Simulation summary

r²SCAN+rVV10 gives monoclinic C1 O3 Rb2 (P2$_1$/c, monoclinic) a formation energy per atom of -1.93 eV/atom. Experimentally, it has a formation enthalpy of -1136 kJ/mol, or -1.9623 eV/atom (298 K).